{"compound": "Ca1 O4 Ti2", "space_group": "Cmcm, #63", "system": "Ba_Ca, 1 in every 6 substituted", "method": "hybrid DFT (HSE06)", "electronic density of states near the Fermi level (within about 0.4 eV) [states/eV per atom]": 0.038}
{"compound": "Co11 Pb3 Si2", "space_group": "P4/mmm, #123", "method": "PBEsol+DMFT", "maximum dynamically screened moment of a d shell in the paramagnetic state [μB]": 1.635, "largest instantaneous d-shell moment m_inst [μB]": 1.828, "quasiparticle mass enhancement 1/Z": 3.294}
{"compound": "Ag1 Au1 Mg2(110) surface", "space_group": "Fm-3m, #225", "system": "6.9 Å slab", "method": "HSEsol", "remark": "doubtful", "electronic density of states near the Fermi level (within about 0.2 eV) [states/eV per atom]": 0.362}
{"compound": "Br6 Cu1 Pd1", "space_group": "C2/m, #12", "system": "2D sheet, 2L", "method": "HSE12", "conduction band minimum below the vacuum level [eV]": 5.7}
{"compound": "MnCo2Ge", "space_group": "Fm-3m", "system": "Pt substituting for Ge, 1 in 8", "method": "r2SCAN+rVV10", "electronic density of states near the Fermi level (within about 0.4 eV) [states/eV per atom]": 0.450, "degree of spin polarisation around E_F [%]": 28.44, "net spin magnetization integrated over the cell [μB]": 42.27, "largest local magnetic moment (spin contribution) [μB]": 3.314}
{"compound": "C1 V3", "space_group": "Cmcm, #63", "method": "PET-MAD-S 1.6 (machine-learned potential)", "compression modulus [GPa]": 218}
{"compound": "Al3 In3 S1 Se1 Te4", "space_group": "Cm, #8", "method": "OFR2", "remark": "doubtful", "hole conductivity effective mass (directional harmonic mean) [m0]": 0.728}
{"compound": "Fe6 Pd1 Pt1", "space_group": "P4/mmm, #123", "method": "hybrid DFT (HSE06)", "remark": "doubtful: it includes the strain energy of another functional's geometry", "mixing enthalpy with respect to Pm-3m Fe3Pt and Pm-3m Fe3Pd [meV atom⁻¹]": -26.01}
{"compound": "Pb4CdS3Se2", "space_group": "I4mm", "system": "(100) surface, 6.3 Å film", "method": "DFT (r2SCAN)", "mean NN distance [angstrom]": 2.681, "height difference between the highest and lowest nuclei in the film [angstrom]": 4.407, "smallest interatomic separation [angstrom]": 2.515}
{"compound": "F5 K1 N2 O2 S1", "space_group": "P21/m, #11", "system": "Cl_O (2-fold site), 1 in every 8 substituted", "method": "DFT (LDA)", "theoretical largest energy gap near the Fermi level [eV]": 1.307, "theoretical highest occupied to lowest unoccupied eigenvalue gap [eV]": 0.686}
{"compound": "In1 Mn1 Mo1 O6 Sc1", "space_group": "R3, #146", "method": "DFT (LDA)", "electronic density of states near the Fermi level (within about 0.4 eV) [states/eV per atom]": 0.426, "degree of spin polarisation around E_F [%]": 35.49, "largest local magnetic moment (spin contribution) [μB]": 4.130}
{"compound": "Ni1 Ru1 Y2", "space_group": "P4/mmm, #123", "system": "Ta_Y, 1 in every 16 substituted", "method": "r2SCAN+rVV10+SOC", "substitution energy E_sub [eV]": 0.2}
{"compound": "F6 Ni1 Pb1(10-10) surface", "space_group": "R-3, #148", "system": "4.5 Å slab", "method": "DFT-PBEsol", "total magnetic moment per atom [μ_B/atom]": 0.2}
{"compound": "Ca2CdBi2", "space_group": "Cmc21", "method": "HSE03+SOC", "theoretical energy gap [eV]": 0.0}
{"compound": "In1 Ti8(100) surface", "space_group": "I4/mmm, #139", "system": "4.4 Å slab", "method": "r2SCAN+D3(BJ)-ATM", "work function Φ [eV]": 3.4}
{"compound": "MnPd8", "space_group": "I4/mmm", "system": "(110) surface, 11.6 Å film", "method": "DFT (r2SCAN)", "electronic density of states near the Fermi level (within about 0.2 eV) [states/eV per atom]": 0.977, "degree of spin polarisation around E_F [%]": -21.55, "largest local magnetic moment (spin contribution) [μB]": 4.110}
{"compound": "Cd6 Se5 Te3 Zn2", "space_group": "P3m1, #156", "system": "As_Se (site 2 of 5), 1 in every 15 substituted", "method": "r2SCAN+D3(BJ)", "theoretical largest energy gap near the Fermi level [eV]": 0.621, "theoretical highest occupied to lowest unoccupied eigenvalue gap [eV]": 0.000}
{"compound": "Mo1 W1(010) surface", "space_group": "Cmme, #67", "system": "6.7 Å slab", "method": "DFT (r2SCAN)", "specific surface energy [J/m2]": 3.3}
{"compound": "ZrTiSnS6", "system": "sheet", "method": "DFT-PBEsol", "VBM depth below vacuum [eV]": 6.4}
{"compound": "Ca2 N3 Nb1", "space_group": "C2/c, #15", "method": "hybrid DFT (HSE06)", "formation energy [eV per atom]": -1.3}
{"compound": "Au1 Cu1 Ga2 La1", "space_group": "Cmme, #67", "system": "Zn_Au, 1 in every 6 substituted", "method": "DFT (r2SCAN)", "electronic density of states near the Fermi level (within about 0.4 eV) [states/eV per atom]": 0.492}
{"compound": "Al1 Au2 La1 Zn1", "system": "(100)-oriented slab, approx. thickness 8 Å, Ga instead of the outermost Al", "method": "DFT-PBEsol", "electronic density of states near the Fermi level (within about 0.2 eV) [states/eV per atom]": 0.711}
{"compound": "Na1 Rb1 S2 Zn1(001) surface", "space_group": "C2/c, #15", "system": "10.6 Å slab", "method": "hybrid DFT (HSE06)", "VBM depth below vacuum [eV]": 5.1}
{"compound": "1T-silicon ditelluride", "space_group": "P-3m1, #164", "system": "Ti_Si, 1 in every 9 substituted", "method": "hybrid DFT (HSE06)", "remark": "doubtful: it includes the strain energy of another functional's geometry", "substitution energy E_sub [eV]": -2.2}
{"compound": "Ir2AgZn9", "space_group": "P4/mmm", "method": "DFT (r2SCAN)", "electronic density of states near the Fermi level (within about 0.4 eV) [states/eV per atom]": 0.278}
{"compound": "Al5 Fe1", "space_group": "P21/m, #11", "method": "DFT-PBEsol", "electronic density of states near the Fermi level (within about 0.4 eV) [states/eV per atom]": 0.381}
{"compound": "Cl1 F2 Ge1 Rb1", "space_group": "P21/m, #11", "system": "Br_Cl, 1 in every 6 substituted", "method": "hybrid DFT (HSE06)", "remark": "doubtful: it includes the strain energy of another functional's geometry", "substitution energy E_sub [eV]": 0.4}
{"compound": "BaPdNiGa", "space_group": "R3m", "system": "(11-20) surface, 6.4 Å film", "method": "DFT (r2SCAN)", "specific surface energy [J/m2]": 0.9}
{"compound": "Co2 Ir1 Ni3 Si6", "space_group": "Pmm2, #25", "system": "neutral V_Ir, periodic cell with 48 atoms", "method": "DFT (r2SCAN)", "average outward displacement of the defect's nearest neighbors [angstrom]": -0.070, "maximum atomic displacement in the host lattice [angstrom]": 0.136}
{"compound": "Hf3 In4(110) surface", "space_group": "P4/mbm, #127", "system": "14.3 Å slab", "method": "DFT (LDA)", "electronic density of states near the Fermi level (within about 0.2 eV) [states/eV per atom]": 0.822}
{"compound": "Cd1 Hg6 Se1 Te6", "space_group": "Imm2, #44", "system": "Tl_Hg (site 1 of 3), 1 in every 12 substituted", "method": "N12", "remark": "doubtful: it includes the strain energy of another functional's geometry", "substitution energy E_sub [eV]": 0.5}
{"compound": "Bi2 S2 Se1(010) surface", "space_group": "Immm, #71", "system": "13.8 Å slab", "method": "rMS-RPBEl", "conduction band minimum below the vacuum level [eV]": 4.1}